{"compound": "GaBiTe", "space_group": "#62", "method": "G₀W₀@r2SCAN", "G₀W₀ conduction-band complexity factor": 3, "minimum eigenvalue of the G0W0 electron effective mass tensor [m_0]": 0.08, "maximum eigenvalue of the G0W0 electron effective mass tensor [m_0]": 0.64, "assured electron complexity factor (G0W0)": 3, "assured G0W0 electron DOS effective mass [m_0]": 0.36}
{"compound": "Hf3GeO8", "space_group": "#215", "method": "Boltzmann equation in r2SCAN", "relative coherence contribution to the lattice thermal conductivity at 300 K (BTE, r2SCAN) [%]": 5.79, "ratio of largest to smallest principal lattice thermal conductivity at 300 K from the phonon Boltzmann equation at the r²SCAN level": 1.00, "lattice thermal conductivity along the least conductive direction at 300 K (BTE, r2SCAN) [W/(m K)]": 6.83, "mean fractional phonon linewidth at T = 300 K from r²SCAN Boltzmann transport calculations [%]": 2.16, "BTE-calculated mean phonon thermal conductivity κ_ph at 300 K using the r²SCAN functional [W/(m K)]": 6.83, "r2SCAN orientationally averaged lattice thermal conductivity κ_lat for 20 nm grains at 300 K [W/(m K)]": 3.03}
{"compound": "Bi2CaTe4", "space_group": "#166", "system": "temperature: 600, bands: hse06, doping: 21", "method": "Boltzmann transport at a constant relaxation time (r2SCAN's bands fitted to HSE06's, with spin-orbit coupling)", "power factor S²σ at optimal hole doping at 600 K for a relaxation time of 10 fs [μW/(cm K²)]": 6.8, "p-type PF_max (best axis, 600 K, τ = 10 fs) [μW/(cm K²)]": 9.4, "p-type PF_best/PF_worst at 600 K and the optimal doping for the best axis": 5.5}
{"compound": "GaTb3O6 (1 1 0)", "space_group": "#36", "method": "r2SCAN", "surface formation energy [J/m2]": 1.14}
{"compound": "Ba2GeAs2", "space_group": "#14", "method": "HSE06", "electron complexity factor (HSE06)": 5.2, "smallest principal electron effective mass (HSE06) [m_0]": 0.28, "maximum eigenvalue of the electron effective mass tensor at the HSE06 level [m_0]": 4.02, "min[E_CB2(k) − E_CB1(k)] for k near the CBM (HSE06) [eV]": 0.13, "assured n-type complexity factor calculated with the HSE06 hybrid functional": 5.2, "assured electron DOS mass m_de calculated with the HSE06 hybrid functional [m_0]": 1.70}
{"compound": "AgPd5Sc2", "space_group": "#55", "method": "r2SCAN", "calculated VBM–CBM gap [eV]": 0.00}
{"compound": "Ga2Si2O7", "space_group": "#14", "method": "Boltzmann equation in r2SCAN", "relative coherence contribution to the lattice thermal conductivity at 300 K (BTE, r2SCAN) [%]": 4.00, "ratio of largest to smallest principal lattice thermal conductivity at 300 K from the phonon Boltzmann equation at the r²SCAN level": 1.33, "lattice thermal conductivity along the least conductive direction at 300 K (BTE, r2SCAN) [W/(m K)]": 8.67, "mean fractional phonon linewidth at T = 300 K from r²SCAN Boltzmann transport calculations [%]": 1.50, "lattice thermal conductivity (κ_xx + κ_yy + κ_zz)/3 at 300 K in r2SCAN [W/(m K)]": 10.2}
{"compound": "TiTaO4", "space_group": "I41md", "method": "r2SCAN+U with independent particles and r2SCAN+U's gap, at long wavelengths", "IPA birefringence Δn(0) in the static limit": 0.175, "independent-particle refractive index in the long-wavelength limit": 2.35}
{"compound": "A15 InNb3", "method": "r2SCAN", "total magnetic moment per atom [μB per atom]": 0.00}
{"compound": "MgCaBaP2", "space_group": "#36", "method": "HSE06", "calculated direct band gap [eV]": 2.06, "calculated band gap with SOC [eV]": 1.82, "volumetric mass density [g cm⁻³]": 3.37, "signed distance to the hull of all other phases (positive above) [meV atom⁻¹]": 79}
{"compound": "wurtzite-stannite HgCu2SiS4", "method": "r2SCAN", "phonon thermal conductivity κ_ph in the direction where it is highest, from the Boltzmann equation with r2SCAN at 300 K [W/(m K)]": 1.72}
{"compound": "Hf2PdH2", "space_group": "I4/mmm", "method": "r2SCAN, with independent particles", "imaginary part of the film's refractive index at 365 nm": 1.58, "real part of the film's complex refractive index at 365 nm": 2.53}